Simulation summary

atomic Mo adsorbed on Mo(110) precovered with 4.5 CN per nm², 1.12 nm² surface supercell by r2SCAN+rVV10//rev-vdW-DF2 (remark: the same calculation in rev-vdW-DF2 missed its lab check on clean surfaces) → formation energy, Mo(s) reference 0.56 eV, adsorption energy relative to that on the clean surface (positive = destabilized) -0.62 eV
non-crystalline Ga2O3, O atom (bonded to 4 Ga at 1.86 to 2.23 Å), defect-free, melt-quenched sample 1 by r²SCAN (remark: such values missed their lab check; a learned potential made the glass) → nuclear quadrupole coupling constant C_Q of ¹⁷O 4.77 MHz, EFG asymmetry parameter η 0.87